Calculated properties

- α-quartz SiO2(0001) with a geminal silanol density of 9.7 nm⁻², etch step (*O)SiF3 + HBr(g) → *OH + SiBrF3(g) (HBr breaking the last Si-O back bond; once the site has reacted with 1 HF), 1.44 nm² surface cell: HSE06-D3(BJ)//r2SCAN+rVV10 lowest unoccupied eigenvalue of the reacted slab, referenced to the vacuum level, with no gas-phase products present -1.64 eV
- slab of Si0.5Ge0.5(100) with OH and H bonded to the Si and Ge atoms of each dimer, respectively, on alternating sides of the row, etch step (*Ge)(*GeH)(*Si)Si(OH) + HCl(g) → (*Ge)(*GeH)(*Si)SiCl + H2O(g) (HCl replacing OH), reacting Si initially bonded to O (1.66 Å), Si (2.36 Å), Ge (2.40 Å) and Ge (2.47 Å), breaking the 1.66 Å bond, cell area 1.22 nm²: r2SCAN+rVV10 (remark: its k-points omit Γ, so the gap may be too wide; one random arrangement of the alloy) lowest unoccupied eigenvalue of the reacted slab, referenced to the vacuum level, with no gas-phase products present -3.42 eV
- Ge(100)-(2×1):H with one H per dimer atom, etch step (*Ge)2(*GeH)GeH + H2O(g) → (*Ge)2(*GeH)Ge(OH) + H2(g) (H2O replacing H), 1.28 nm² surface cell: HSE06-D3(BJ)//r2SCAN+rVV10 (remark: its k-points omit Γ, so the gap may be too wide) lowest unoccupied eigenvalue of the reacted slab, referenced to the vacuum level, with no gas-phase products present -3.39 eV
- β-Si3N4(0001) with 6.0 NH2 and 6.0 NH per nm², etch step (*N)2(*NH)SnF + HF(g) + H2O(g) → (*N)2SnF2···*NH2 + H2O(g) (HF adding across the Sn-N back bond (to *NH), with H2O as the proton's relay; Sn in place of the reacting Si atom), 1.50 nm² cell: HSE06-D3(BJ)//r2SCAN+rVV10 lowest unoccupied eigenvalue of the reacted slab, referenced to the vacuum level, with no gas-phase products present -0.89 eV
- Si(111) with a monolayer of H (one on each outermost Si atom), etch step (*Si)GeH2(OH) + H2O(g) → *SiH + GeH2(OH)2(g) (H2O breaking the last Ge-Si back bond), 1.15 nm² surface cell: HSE06-D3(BJ)//r2SCAN+rVV10 (remark: its k-points omit Γ, so the gap may be too wide; the reference surface relaxed to a lower form) lowest unoccupied eigenvalue of the reacted slab, referenced to the vacuum level, with no gas-phase products present -3.42 eV
- (000-1) surface of 4H-SiC with H adsorbed on the remaining sites, reaction H(g) + SiH2Cl* → SiH2* + HCl(g) (abstraction by a radical) at a surface C atom, hydrogen attached to an adjacent carbon atom, in-plane cell area 0.98 nm²: r2SCAN+rVV10 (remark: its k-points omit Γ, so the gap may be too wide) vacuum-aligned lowest empty level of the slab after reaction and purge of any gaseous product -2.54 eV